First-principles data

| formula | symmetry | functional | result |
|---|---|---|---|
| LuFe₂ | P6₃/mmc, no. 194 | r²SCAN+DMFT at 600 K with a fixed double counting, paramagnetic, from the conductivity under 0.5 eV | plasma energy from the DMFT conductivity integrated up to 0.5 eV 4.21 eV |
| ordered MgSe₀.₅S₀.₅ | P4̄m2, no. 115 | Boltzmann equation in the hybrid HSE06 | off-diagonal share of the lattice thermal conductivity at 300 K in an HSE06 BTE calculation 0.34 %; κL,max/κL,min at 300 K (HSE06, BTE) 1.28; smallest eigenvalue of κ_lat (HSE06, phonon BTE, T = 300 K) 16.54 W/m-K; average frequency-normalised phonon broadening at 300 K at the HSE06 level 0.7 %; orientation-averaged phonon thermal conductivity at 300 K calculated with the HSE06 hybrid functional 19.63 W/m-K |